DFT results

Calculations on rhombohedral silver indium selenide AgInSe₂ in R3̄m, #166 (-0.75% [11̄00] uniaxial strain) with r2SCAN yield a density of states within about 0.2 eV of the Fermi energy of 0.219 states/eV per atom, a Fermi velocity averaged over the Fermi surface of 3.481 10⁵ m/s, an E_strained − E_unstrained of 0.314 meV/atom and a uniaxial normal stress (compression negative) of -0.593 GPa. Calculations on Y2NiCuC in P4/mmm with PBEsol yield a softest optical mode frequency at q = 0 (negative if unstable) of 56.79 cm^-1, a basal-plane ρ_e-ph at room temperature of 33.07 μΩ·cm, a c-axis resistivity due to electron-phonon scattering at room temperature of 14.85 μΩ·cm, a λ of 0.394 and an electronic mean free path at room temperature of 5.324 nm.